Q: What does DFT-r2SCAN give for an O atom (bonded to 3 In and 2 Ga; 2.80 Å from the defect) at an O vacancy holding one H (charge -1; as H on metal; the missing O was bonded to 2 In, 1 Ga and 1 Zn; nearest metals In at 2.1 Å, Ga at 2.1 Å, Zn at 2.2 Å, In at 2.3 Å and Zn at 3.3 Å) in amorphous form of InGaZnO4 (remark: not checked against measurements; a learned potential made the glass; it may ionize in a larger cell; metals trap two of the electrons, and in HSE06 such forms are almost never as stable as charge +1; without the cell's charged background, about 0.2 eV higher per unit of positive charge; with the core hole its sign may differ)?
A: The initial-state O 1s binding-energy shift (relative to its element's mean in the defect-free film) is 0.47 eV and the initial-state O 1s binding-energy shift (relative to the same atom without the defect) is 0.02 eV.